DFT results

SiHCl₃* → SiCl₃* + H* over Ni-terminated δ-phase Ni₂Si(100) (setting b < a < c) carrying 22.9 Ni atoms nm⁻², slab area 1.05 × 10⁻¹⁴ cm² per cell | rev-vdW-DF2 (remark: the saddle is mainly another motion than the bond's breaking) | Si-H distance in the transition state (breaking bond): 1.51 Å | magnitude of the transition state's imaginary frequency (rigid slab): 27 cm-1 | net Bader charge on the adsorbate in the transition state: -0.04 e | zero-point correction to the forward barrier: -0.03 eV
a-In–Ga–Zn–O with cation ratio In:Ga:Zn = 1:4:1, O atom (bonded to 1 In and 2 Ga; 2.35 Å from the defect) at interstitial H (charge -1; as a hydroxyl; nearest metals Zn at 2.7 Å, In at 2.7 Å, In at 3.1 Å, Zn at 3.2 Å and Ga at 3.3 Å) | DFT-r2SCAN (remark: such values missed their lab check; a learned potential made the glass; metals trap two of the electrons, and in HSE06 such forms are almost never as stable as charge +1) | quadrupole coupling C_Q of ¹⁷O: 4.67 MHz | field-gradient asymmetry η: 0.69
non-crystalline SiO₂ of normal mass density from a bond-switching simulation, reaction Si-O + HCl → Si-Cl + H-O of one molecule with one Si-O bond, for one 1.62 Å Si–O bond chosen for its low-energy transition state, attacked Si coordinated by 4 O, leaving O by 2 Si, Si–O–Si angle 122° | PBE0-D3(BJ) on r²SCAN+rVV10 geometries (remark: the glass is a bond-switching model) | theoretical gap of the cell at Γ (before the molecule comes): 8.31 eV | theoretical gap of the cell at Γ (with the molecule beside it, before it reacts): 7.78 eV
the reaction cyclo[CH(SiI)CHCHCHCH]* → cyclo[CH(Si)CHCHCHCH]* + I* on Si-terminated ZrSi2(021) (axes c < a < b) | harmonic transition-state theory on optB88-vdW//rev-vdW-DF2 (remark: the same calculation in rev-vdW-DF2 missed its lab check on barriers) | log10 of the forward rate constant in s⁻¹ (200 °C): 12.1 | log10 of the forward rate constant in s⁻¹ (300 °C): 12.5 | log10 of the forward rate constant in s⁻¹ (400 °C): 12.8 | log10 of the backward rate constant in s⁻¹ (300 °C, per site at unit coverages): 3.2